Calculated properties

| Crystal | Space group | System | Functional | Mean density of states in a window of roughly ±0.4 eV centred on E<sub>F</sub> [states/eV per atom] |
|---|---|---|---|---|
| Ca<sub>3</sub>Sr | Pm-3m | neutral carbon at an interstitial site (C<sub>i</sub>), 32-atom host supercell | r²SCAN | 1.053 |
| HfTi3Si4 | Pm | Zr substituting for Hf, 1 in 4 | PBE | 0.401 |